| compound | system | functional | remark | result |
|---|---|---|---|---|
| Au in the symmetric tilt Σ3(112)/[1-10] GB of fcc Cu | solute coverage of one atom per 0.63 nm² | RPBE | only its sign in r2SCAN was checked against measurements | change in ideal work of separation per segregant atom, Rice-Wang thermodynamic model, segregant remaining at its as-fractured site (negative if embrittling) -0.27 eV |
| substitutional Ti on a Si site at the tetragonal MoSi2(110)/β-Si3N4(0001) coincidence interface | Γ = 1/0.53 atoms/nm², 3:1 interface supercell, twisted by 29.9°, Si3N4 lattice strained 3.1% and 2.8% | RPBE | the same calculation in r2SCAN missed its lab check; an idealized interface, with no sites tried inside the Si3N4; the fracture surfaces are metastable; includes a transfer of charge that parted faces wouldn't have | change in Griffith work of interfacial separation per solute atom (Rice-Wang, negative if embrittling), solute on the Si3N4 fracture surface 0.91 eV |
| Cu on the Ir site at the coincidence interface between IrAl(110) and Ta-terminated TaN(0001) in the WC structure | Γ = 1/1.14 atoms/nm², 9:16 interface supercell, twisted by 5.9°, TaN lattice strained -0.4% and -4.2% | RPBE | the same calculation in r2SCAN missed its lab check; an idealized interface, with no sites tried inside the TaN; the conductor would break within itself first | change in Griffith work of interfacial separation per solute atom (Rice-Wang, negative if embrittling), solute on the TaN fracture surface 0.04 eV |
| Sb at the Σ3 (111)[1-10] symmetric tilt grain boundary of bcc Mo | solute coverage of one atom per 0.69 nm² | RPBE | only its sign in r2SCAN was checked against measurements | ΔW_sep per solute atom (Rice-Wang), solute at the most stable site of either fracture surface, negative for embrittlement -1.98 eV |
| Mg substituting for Al at the Σ5 (310)[001] symmetric tilt grain boundary in CsCl-type RhAl | one solute atom per 0.84 nm² | RPBE | not checked against measurements | change in ideal work of separation per segregant atom, Rice-Wang thermodynamic model, segregant remaining at its as-fractured site (negative if embrittling) 0.06 eV |
| Pt at the coincidence interface of Cu(111) with N-terminated WC-type TaN(0001) | one solute atom per 0.66 nm², matched at 4:3 surface cells, rotated by 30°, TaN strained by -0.6% and -0.6% | r²SCAN | this method missed its lab check; an idealized interface, with no sites tried inside the TaN; the fracture surfaces are metastable; the host has moments that may be an artifact | change in Griffith work of interfacial separation per solute atom (Rice-Wang, negative if embrittling), solute on the TaN fracture surface 2.09 eV; shift in the work of separation per unit interface area due to segregation, for cleavage leaving the solute on TaN 0.50 J m⁻² |
| Ti substituting for Al at the Σ5 (210)[001] symmetric tilt grain boundary in CsCl-type RuAl | one solute atom per 1.19 nm² | GGA-PBEsol | not checked against measurements | ΔW_sep per solute atom (Rice-Wang), solute at the most stable site of either fracture surface, negative for embrittlement 0.11 eV |
| Ti substituting for Mo at the (103)[010] symmetric tilt grain boundary in C11b MoSi2 | one solute atom per 0.99 nm² | RPBE | not checked against measurements | ΔW_sep per solute atom (Rice-Wang), solute at the most stable site of either fracture surface, negative for embrittlement -0.51 eV |
| Si-site Cl at the coincidence heterointerface of NiSi2(111) and cubic (3C) SiC(111) with both surfaces terminated by Si | Γ = 1/1.13 atoms/nm², 9:13 interface supercell, twisted by 13.9°, SiC lattice strained 2.9% and 2.9% | r²SCAN | this method missed its lab check; an idealized interface, with no sites tried inside the SiC; the conductor would break within itself first | change in Griffith work of interfacial separation per solute atom (Rice-Wang, negative if embrittling), solute on the NiSi2 fracture surface -1.18 eV; shift in the work of separation per unit interface area due to segregation, for cleavage leaving the solute on NiSi2 -0.17 J m⁻² |
| Al substituting for Mo at the coincidence interface of tetragonal MoSi2(110) with TiN(001) | one solute atom per 1.06 nm², matched at 6:12 surface cells, rotated by 1.7°, TiN strained by 2.7% and -3.8% | GGA-PBEsol | the same calculation in r2SCAN missed its lab check; an idealized interface, with no sites tried inside the TiN; a lower, rearranged form isn't counted | change in Griffith work of interfacial separation per solute atom (Rice-Wang, negative if embrittling), solute on the MoSi2 fracture surface -0.99 eV |
| Co at the coincidence interface of Ir(111) with O-terminated α-quartz SiO2(0001) | one solute atom per 0.83 nm², matched at 13:4 surface cells, rotated by 13.9°, SiO2 strained by -0.4% and -0.4% | GGA-PBEsol | the same calculation in r2SCAN missed its lab check; an idealized interface, with no sites tried inside the SiO2; the partner has distorted; the fracture surfaces are metastable; the bare oxygen-rich face may have a lower form | ΔW_sep per solute atom (Rice-Wang), solute on the Ir fracture surface, negative for embrittlement -0.10 eV |
| C interstitial at the coincidence-lattice interface between Al3Sc(111) and N-terminated wurtzite AlN(000-1) | Γ = 1/1.16 atoms/nm², 4:13 interface supercell, twisted by 13.9°, AlN lattice strained 3.2% and 3.2% | r²SCAN | this method missed its lab check; an idealized interface, with no sites tried inside the AlN; the conductor would break within itself first; the fracture surfaces are metastable | change in Griffith work of interfacial separation per solute atom (Rice-Wang, negative if embrittling), solute on the Al3Sc fracture surface 0.41 eV; shift in the work of separation per unit interface area due to segregation, for cleavage leaving the solute on Al3Sc 0.06 J m⁻² |
| As at the Cu(111)/TiN(111) coincidence interface with N-terminated TiN | Γ = 1/0.66 atoms/nm², 4:3 interface supercell, twisted by 30°, TiN lattice strained -2.4% and -2.4% | RPBE | the same calculation in r2SCAN missed its lab check; an idealized interface, with no sites tried inside the TiN | change in Griffith work of interfacial separation per solute atom (Rice-Wang, negative if embrittling), solute on the TiN fracture surface -1.11 eV |
| substitutional Sn on the Cu sublattice at the Al-terminated θ-CuAl2(001)/TiN(001) coincidence interface | Γ = 1/0.72 atoms/nm², 1:4 interface supercell, twisted by 0°, TiN lattice strained 0.3% and 0.3% | GGA-PBEsol | the same calculation in r2SCAN missed its lab check; an idealized interface, with no sites tried inside the TiN | change in Griffith work of interfacial separation per solute atom (Rice-Wang, negative if embrittling), solute on the TiN fracture surface -0.30 eV |